DFT results

An In atom (neighbours O at 2.16, 2.16, 2.17, 2.22, 2.22 and 2.24 Å; nearest metal Ga at 3.05 Å; 5.52 Å from the defect) at an O vacancy holding one H (charge 0; as H on metal; the missing O was bonded to 2 In, 1 Ga and 1 Zn; nearest metals In at 1.6 Å, Ga at 2.3 Å, Zn at 2.3 Å, In at 2.4 Å and Ga at 3.4 Å) in non-crystalline InGaZnO₄ formed by cooling at 3 kelvin per picosecond was studied in HSE06 on r2SCAN geometries (remark: a learned potential made the glass; it may ionize in a larger cell; this form is never the stable one in HSE06), where its s-orbital spin population in the atom's PAW sphere equals 0.003 electrons, its p-electron spin moment of the atom within its PAW sphere equals 0.000 electrons and its d-orbital spin population in the atom's PAW sphere equals 0.000 electrons.